Simulation summary

ErIr3B2 (space group P6/mmm) by HSE06 hybrid DFT => intrinsic charge-carrier density (n$_i$, 300 K) 2.1e+21 per cm³, intrinsic charge-carrier density (n$_i$, 600 K) 2.1e+21 per cm³, intrinsic charge-carrier density (n$_i$, 900 K) 2.3e+21 per cm³
KNaTeO3·3H2O (space group P31c), at 300 K by r2SCAN meta-GGA => 90% thermal conductivity accumulation frequency at 100 nm grain size 137 cm⁻¹
cadmium germanium nitride (space group Pna2$_1$, no. 33), Ge on the Cd site, equilibrated with the crystal's decomposition phases by r²SCAN with HSE06 band edges (remark: further charges may be stable) => charge-state +1 formation energy (E$_F$ at the VB maximum) -0.39 eV
RbEuTiO4 (space group P4/nmm) by r2SCAN meta-GGA => V/N 14 A^3/atom
Y$_3$Ni$_3$Ir (space group Cmcm, no. 63), 193Ir Mössbauer spectrum by r2SCAN meta-GGA => nuclear quadrupole splitting of Ir 2.56 mm/s, iridium electric field gradient (V$_{zz}$) 16.3 ×10²¹ V/m², asymmetry parameter η of the Ir EFG tensor 0.31
ScNb$_6$Cl$_{18}$ (space group R$\bar{3}$, no. 148) by r²SCAN+rVV10 => heat of formation -1.8 eV per atom
MnPdAuZn (space group I-4m2) by r²SCAN with spin–orbit coupling => anisotropy constant K 0.20 MJ/m³, magnetocrystalline anisotropy energy 0.074 meV per magnetic atom, anisotropy field 0.59 T, magnetic hardness parameter κ 0.59
MnAuSn2 (space group P-3m1) by r2SCAN meta-GGA => Au quadrupolar coupling magnitude 130 MHz, max. NQR freq. (Au) 64.9 MHz